HfO2: polar orthorhombic HfO2 with 1 N, 1 Ti and 1 H added, and 1 Hf and 2 O removed, in charge state +2, structure 949fc3 was studied in PBEsol, where its E − E_initial equals -0.41 eV.

Si: silicon with 1 Ni, 1 P and 2 H added, and 2 Si removed, structure 12856c was studied in PBEsol, where its E − E_initial equals -0.30 eV.

Ru: the Ru(0001) surface with 1 F and 2 H added, structure 68a5b2 was studied in PBEsol, where its E − E_initial equals -3.80 eV.

MoS2: monolayer MoS2 with 1 H added and 3 Mo removed, structure 227b28 was studied in DFT (r2SCAN), where its E − E_initial equals -2.25 eV.

Within PBEsol, GaN: GaN with 1 C, 1 Ga and 1 O added, and 2 N removed, in charge state +1, structure f07102 is found to have an E − E_initial of -0.20 eV.

SiC: 4H-SiC with 2 N and 1 H added, and 3 C removed, in charge state +1, structure a0f091 was studied in PBEsol, where its E − E_initial equals -1.95 eV.